Simulation summary

AgLaOSe (space group P4/nmm) was studied in DFT-PBEsol, where its enthalpy of formation equals -2.0 eV atom⁻¹. Within DFT-PBEsol, CaB2C2 (space group I4/mcm) is found to have an enthalpy of formation of -0.4 eV atom⁻¹. Within DFT-HSE06, Fe$_{2}$La$_{2}$O$_{3}$S$_{2}$ (space group I4/mmm) is found to have an enthalpy of formation of -2.4 eV atom⁻¹. Within DFT (LDA), Ba2In2O5 (space group I-42m) (remark: doubtful: it includes the strain energy of another functional's geometry) is found to have an enthalpy of formation of -2.4 eV atom⁻¹.